{"compound": "ZrSi2", "space_group": "Cmcm", "system": "anti-site disordering, long-range order parameter S = 0.76, with 1 fully ordered and 0 fully disordered", "method": "DFT-PBEsol", "remark": "the lattice partly rebuilt itself on relaxing", "typical spacing from one zirconium atom to the closest other zirconium atom [Å]": 3.25, "typical separation of Zr from its nearest Si neighbour [Å]": 2.68, "typical spacing from one silicon atom to the closest other silicon atom [Å]": 2.43}